theta-Al2O3 in C2/m, defect pair of a Hf dopant on an Al site and a vacancy on the O sublattice
functional: HSE06 hybrid DFT
remark: Hf_Al–v_O(+3) is lower with its parts further apart; shallow levels aren't counted
max. stable charge state: 3 e